Calculated properties

The reaction Hf(NEtMe)4 → C12H31HfN4* + H* (by C-H scission; Hf(NEtMe)4 = tetrakis(ethylmethylamido)hafnium) at a full inhibitor layer of pyridine (bound by pyridine → pyridine*; 2.5 per nm²), less one molecule per cell, on pristine Ru(0001) (surface cell area 1.57 nm², p = 10 Pa) was studied in transition-state theory on r2SCAN+rVV10 (remark: not checked against measurements; assumes that the H is carried off; with estimated vibrations), where its log10 of the net rate per site in s⁻¹ at 150 °C, ignoring competing reactions equals 3.4, its log10 of the net rate per site in s⁻¹ at 250 °C, ignoring competing reactions equals 1.6 and its log10 of the net rate per site in s⁻¹ at 350 °C, ignoring competing reactions equals 0.2. Within transition-state theory on HSE06-D3(BJ)//r2SCAN+rVV10, the reaction PhSH → SPh* + H* (by S-H scission, opening one of the surface's Si-N bonds; PhSH = benzenethiol) on non-crystalline Si3N4 with 4.3 surface NH2 and 4.3 surface NH per square nanometer (surface cell area 1.16 nm², p = 10 Pa) (remark: r2SCAN+rVV10 missed its lab check on sticking probabilities; a lower path may exist; its edge-sharing tetrahedra may be unusually reactive; one patch of a glass that a learned potential made; the product can fall back, so it assumes a further step that takes 1 s; the slab has a lower form; with estimated vibrations) is found to have a log10 of the net rate per site in s⁻¹ at 150 °C, ignoring competing reactions of -5.5, a log10 of the net rate per site in s⁻¹ at 250 °C, ignoring competing reactions of -7.1, a log10 of the net rate per site in s⁻¹ at 350 °C, ignoring competing reactions of -8.2 and a log10 of the net rate per site in s⁻¹ at 450 °C, ignoring competing reactions of -9.1. The reaction Mo(PhEt)2 → Mo(PhEt)* + PhEt (Mo(PhEt)2 = bis(ethylbenzene)molybdenum) on non-crystalline Al2O3 with 7.2 surface OH groups per square nanometer (surface cell area 2.22 nm², p = 10 Pa) was studied in transition-state theory on rev-vdW-DF2//r2SCAN+rVV10 (remark: this method missed its lab check on sticking probabilities; a lower path may exist; one patch of a glass that a learned potential made; other bonds change too; the saddle may be that of another motion; the slab has a lower form; with estimated vibrations), where its log10 of the net rate per site in s⁻¹ at 150 °C, ignoring competing reactions equals -18.1, its log10 of the net rate per site in s⁻¹ at 250 °C, ignoring competing reactions equals -15.1, its log10 of the net rate per site in s⁻¹ at 350 °C, ignoring competing reactions equals -13.0 and its log10 of the net rate per site in s⁻¹ at 450 °C, ignoring competing reactions equals -11.5. Within transition-state theory on r2SCAN+rVV10, the reaction MoO2Cl2 → MoO2Cl* + Cl* at a full inhibitor layer of acetylacetone (enol) (bound by Hacac → C5H7O2* + ½ H2; 2.4 per nm²) on pristine Pt(111) (surface cell area 1.67 nm², p = 10 Pa) (remark: not checked against measurements; a higher saddle may lie on the way; an unconfirmed saddle; the inhibitors move aside, over an unknown barrier; the product can fall back, so it assumes a further step that takes 1 s; with estimated vibrations) is found to have a log10 of the net rate per site in s⁻¹ at 250 °C, ignoring competing reactions of -4.2, a log10 of the net rate per site in s⁻¹ at 400 °C, ignoring competing reactions of -6.2 and a log10 of the net rate per site in s⁻¹ at 550 °C, ignoring competing reactions of -7.4. Within transition-state theory on rev-vdW-DF2//r2SCAN+rVV10, the reaction MoCl5 → MoCl4* + Cl* at a full inhibitor layer of aniline (bound by aniline → C6H6N* + H*; 1.4 per nm²), less one molecule per cell, on dried amorphous SiO2 surface exposing strained Si sites (free OH density 1.4 nm⁻²) (surface cell area 1.45 nm², p = 10 Pa) (remark: not checked against measurements; one patch of a glass that a learned potential made; the product can fall back, so it assumes a further step that takes 1 s; the slab has a lower form; with estimated vibrations) is found to have a log10 of the net rate per site in s⁻¹ at 250 °C, ignoring competing reactions of 2.3, a log10 of the net rate per site in s⁻¹ at 400 °C, ignoring competing reactions of -1.2 and a log10 of the net rate per site in s⁻¹ at 550 °C, ignoring competing reactions of -3.4. The reaction Mo(NMe2)4 → C8H23MoN4* + H* (by C-H scission; Mo(NMe2)4 = tetrakis(dimethylamido)molybdenum) at a full inhibitor layer of bis(dimethylamino)dimethylsilane (bound by SiMe2(NMe2)2 → SiC4H12N* + C2H6N*; 1.3 per nm²) on pristine W(110) (surface cell area 1.48 nm², p = 10 Pa) was studied in transition-state theory on r2SCAN+rVV10 (remark: not checked against measurements; assumes that the H is carried off; with estimated vibrations), where its log10 of the net rate per site in s⁻¹ at 150 °C, ignoring competing reactions equals -17.0, its log10 of the net rate per site in s⁻¹ at 250 °C, ignoring competing reactions equals -14.9 and its log10 of the net rate per site in s⁻¹ at 350 °C, ignoring competing reactions equals -13.5. Within transition-state theory on r2SCAN+rVV10, the reaction Hf(NEtMe)4 → Hf(NEtMe)3* + NEtMe* (Hf(NEtMe)4 = tetrakis(ethylmethylamido)hafnium) on clean TiN(100) surface (surface cell area 1.16 nm², p = 10 Pa) (remark: this method missed its lab check on sticking probabilities; crowded by its periodic images; the product can fall back, so it assumes a further step that takes 1 s; with estimated vibrations) is found to have a log10 of the net rate per site in s⁻¹ at 150 °C, ignoring competing reactions of -5.5, a log10 of the net rate per site in s⁻¹ at 250 °C, ignoring competing reactions of -4.6, a log10 of the net rate per site in s⁻¹ at 350 °C, ignoring competing reactions of -4.0 and a log10 of the net rate per site in s⁻¹ at 450 °C, ignoring competing reactions of -4.9. Within transition-state theory on rev-vdW-DF2//r2SCAN+rVV10, the reaction [C2H3O2]* + Hf(NEtMe)4 → NEtMe* + [C2H3O2]Hf(NEtMe)3* (Hf(NEtMe)4 = tetrakis(ethylmethylamido)hafnium) at a full inhibitor layer of acetic acid (bound by AcOH + OH* → C2H3O2* + H2O; 6.7 per nm²), less one molecule per cell, on non-crystalline HfO2 with 6.7 surface OH groups per square nanometer (surface cell area 1.19 nm², p = 10 Pa) (remark: not checked against measurements; an unconfirmed saddle; crowded by its periodic images; one patch of a glass that a learned potential made; the product can fall back, so it assumes a further step that takes 1 s; with estimated vibrations) is found to have a log10 of the net rate per site in s⁻¹ at 150 °C, ignoring competing reactions of -30.5, a log10 of the net rate per site in s⁻¹ at 250 °C, ignoring competing reactions of -28.6 and a log10 of the net rate per site in s⁻¹ at 350 °C, ignoring competing reactions of -27.2. The reaction MoCl5 → MoCl4* + Cl* at a full inhibitor layer of benzaldehyde (bound by benzaldehyde → C7H5O* + ½ H2; 2.0 per nm²) on pristine Mo(110) (surface cell area 1.54 nm², p = 10 Pa) was studied in transition-state theory on r2SCAN+rVV10 (remark: not checked against measurements; an upper limit; other bonds change too; the inhibitors move aside, over an unknown barrier; with estimated vibrations), where its log10 of the net rate per site in s⁻¹ at 250 °C, ignoring competing reactions equals 4.1, its log10 of the net rate per site in s⁻¹ at 400 °C, ignoring competing reactions equals 4.1 and its log10 of the net rate per site in s⁻¹ at 550 °C, ignoring competing reactions equals 4.0. The reaction SiMe2(tBu)(NMe2) → SiMe2(tBu)* + NMe2* (SiMe2(tBu)(NMe2) = (tert-butyl)(dimethylamino)dimethylsilane) on pristine Cu(111) (surface cell area 0.88 nm², p = 10 Pa) was studied in transition-state theory on optB88-vdW//r2SCAN+rVV10 (remark: r2SCAN+rVV10 missed its lab check on sticking probabilities; the product can fall back, so it assumes a further step that takes 1 s; with estimated vibrations), where its log10 of the net rate per site in s⁻¹ at 150 °C, ignoring competing reactions equals -16.4, its log10 of the net rate per site in s⁻¹ at 250 °C, ignoring competing reactions equals -13.7, its log10 of the net rate per site in s⁻¹ at 350 °C, ignoring competing reactions equals -13.2 and its log10 of the net rate per site in s⁻¹ at 450 °C, ignoring competing reactions equals -13.4. Within transition-state theory on optB88-vdW//r2SCAN+rVV10, the reaction O-[C4H12NSi]* + MoO2Cl2 → O-MoOCl2(O[C4H12NSi])* at a full inhibitor layer of bis(dimethylamino)dimethylsilane (bound by SiMe2(NMe2)2 + H* → SiC4H12N* + C2H7N; 2.0 per nm²), less one molecule per cell, on amorphous TiO2 with 4.1 OH per nm² (1.46 nm² cell, gas at 10 Pa) (remark: not checked against measurements; one patch of a glass that a learned potential made; the product can fall back, so it assumes a further step that takes 1 s; with estimated vibrations) is found to have a log10 of the net rate per site in s⁻¹ at 250 °C, ignoring competing reactions of -3.3, a log10 of the net rate per site in s⁻¹ at 400 °C, ignoring competing reactions of -5.8 and a log10 of the net rate per site in s⁻¹ at 550 °C, ignoring competing reactions of -7.4.